Simulation summary

With optB86b-vdW on r²SCAN geometries, we obtain for vacancy-mediated Si diffusion in titanium trialuminide (TiAl3) (I4/mmm) (replacing aluminum, paired with a vacancy on the Al sublattice, rich limits from elemental solids or vacancy formation energy falling to zero, secondary compounds ignored) (remark: the same calculation in r2SCAN missed its lab check; an upper bound; diffusion in real samples may be far faster) a Q with thermal equilibrium vacancies (Ti-rich limit) of 2.67 eV and a Q with thermal equilibrium vacancies (Al-rich limit) of 3.21 eV.